Computed values

Compound, Symmetry, Case, Theory, Remark, Result, measured
VGa, Cmcm, "(001)-plane biaxial strain: +1.5%, cell clamped out of plane", DFT-r2SCAN, -, computed band gap 0.0 eV, "unstrained VGa (phase not stated): band gap 0 eV (a metal, no gap)"
CaIrGaAl, R3m, -, DFT-r2SCAN, -, "density of states within about 0.2 eV of the Fermi level 0.356 states/eV per atom; mean Fermi velocity 5.992 10⁵ m/s; Drude plasma energy (mean over directions) 4.549 eV; Drude plasma energy (in the basal plane) 5.510 eV; Drude plasma energy (along c) 1.170 eV; resistivity times mean free path, ρλ (mean over directions) 18.05 10⁻¹⁶ Ω m²", -
β-gallium oxide, -, "(010) biaxial strain, ε = +3%", vdW-DF3-opt1, -, "energy relative to the unstrained cell 18.40 meV/atom; mean in-plane stress, positive in tension 9.613 GPa", -
W2ZnSi3, P4mm, -, DFT-r2SCAN, -, "resistivity times mean free path, ρλ (along c) 16.26 10⁻¹⁶ Ω m²", -
GaRhF6, R-3, on the lattice of InRhF6, rev-vdW-DF2, -, computed smallest direct gap 1.254 eV, -
Pt4AgTi3Cu2, Pmmm, -, EAM (force field), -, volume 15 Å³/atom, -
SnTl2Se2O8, R-3m, -, DFT-PBEsol, -, shear modulus (Hill average) 10.52 GPa; Young's modulus (Hill average) 28.69 GPa; elastic constant C11 54.29 GPa; elastic constant C12 36.97 GPa; elastic constant C13 22.52 GPa, -
BaSn2O3, Imma, -, SevenNet-l3i5 (machine-learned potential), doubtful: it relaxed to a cell whose proportions differ from the given one's by over 8%, volume 23 Å³/atom, -